Calculated properties

When the reaction Al(dmap)(CH3)2* → Al(dmap)(CH3)* + CH3* on Cu(111) (dmap: 1-dimethylamino-2-propoxide) is calculated with harmonic transition-state theory on RPBE//rev-vdW-DF2 (remark: the reactant is unbound in this method, so this means little), the log10 of the forward rate constant in s⁻¹ (200 °C) is 2.1, the log10 of the forward rate constant in s⁻¹ (300 °C) is 3.8 and the log10 of the forward rate constant in s⁻¹ (400 °C) is 5.0.
We ran harmonic transition-state theory on RPBE//rev-vdW-DF2 on the reaction CH3N(CH2)CH3* → CH3N(CH2)CH2* + H* on Al-terminated RuAl(100) and found that its log10 of the forward rate constant in s⁻¹ (200 °C) is -1.6, its log10 of the forward rate constant in s⁻¹ (300 °C) is 0.8, its log10 of the forward rate constant in s⁻¹ (400 °C) is 2.5 and its log10 of the backward rate constant in s⁻¹ (300 °C, per site at unit coverages) is 1.3.
We ran harmonic transition-state theory on RPBE//rev-vdW-DF2 on the elementary step CCC* → C2* + C* on IrAl(110) with mixed Al/Ir termination and found that its log10 of the forward rate constant in s⁻¹ (200 °C) is -1.7, its log10 of the forward rate constant in s⁻¹ (300 °C) is 0.8, its log10 of the forward rate constant in s⁻¹ (400 °C) is 2.6 and its log10 of the backward rate constant in s⁻¹ (300 °C, per site at unit coverages) is 2.4.
We ran harmonic transition-state theory on RPBE//rev-vdW-DF2 on the bond-breaking step that turns adsorbed CH3CO into adsorbed CH3C plus oxygen adatom on Al/Rh-terminated RhAl(110) and found that its log10 of the forward rate constant in s⁻¹ (200 °C) is -2.0, its log10 of the forward rate constant in s⁻¹ (300 °C) is 0.5, its log10 of the forward rate constant in s⁻¹ (400 °C) is 2.3 and its log10 of the backward rate constant in s⁻¹ (300 °C, per site at unit coverages) is 2.0.
When the reaction Ir(MeCp)(chd)* → Ir(chd)* + (MeCp)* on Ir(111) (chd: 1,3-cyclohexadiene) is calculated with harmonic transition-state theory on optB88-vdW//rev-vdW-DF2 (remark: the same calculation in rev-vdW-DF2 missed its lab check on barriers; the path may rise further; only an estimate, as no saddle converged), the log10 of the forward rate constant in s⁻¹ (200 °C) is 8.5, the log10 of the forward rate constant in s⁻¹ (300 °C) is 9.1, the log10 of the forward rate constant in s⁻¹ (400 °C) is 9.6, the log10 of the backward rate constant in s⁻¹ (300 °C, per site at unit coverages) is -15.1 and the log10 of the reaction probability per collision from the gas (300 °C) is 0.0.
We ran harmonic transition-state theory on r²SCAN+rVV10//rev-vdW-DF2 on the surface reaction PH(ads) → H(ads) + P(ads) on Si-terminated t-MoSi2(112), t = tetragonal (remark: the same calculation in rev-vdW-DF2 missed its lab check on barriers; the surface itself rearranges; the barrier may be too low, as DFT didn't follow the whole path) and found that its log10 of the forward rate constant in s⁻¹ (200 °C) is 11.5, its log10 of the forward rate constant in s⁻¹ (300 °C) is 11.7, its log10 of the forward rate constant in s⁻¹ (400 °C) is 11.9 and its log10 of the backward rate constant in s⁻¹ (300 °C, per site at unit coverages) is 4.5.
When the elementary step H* + Ti(CH3CH(CH2)CH3)(CH3)Cl2* → CH3CH(CH3)CH3* + Ti(CH3)Cl2* on Al3Ti(110) (Al termination) is calculated with harmonic transition-state theory on RPBE//rev-vdW-DF2, the log10 of the forward rate constant in s⁻¹ (200 °C, per site at unit coverages) is 6.9, the log10 of the forward rate constant in s⁻¹ (300 °C, per site at unit coverages) is 8.1, the log10 of the forward rate constant in s⁻¹ (400 °C, per site at unit coverages) is 8.9 and the log10 of the backward rate constant in s⁻¹ (300 °C, per site at unit coverages) is -1.1.
We ran harmonic transition-state theory on optB88-vdW//rev-vdW-DF2 on AlHCl2* → AlCl2* + H* on W(110) (remark: the same calculation in rev-vdW-DF2 missed its lab check on barriers) and found that its log10 of the forward rate constant in s⁻¹ (200 °C) is 11.3, its log10 of the forward rate constant in s⁻¹ (300 °C) is 11.6, its log10 of the forward rate constant in s⁻¹ (400 °C) is 11.9 and its log10 of the reaction probability per collision from the gas (300 °C) is 0.0.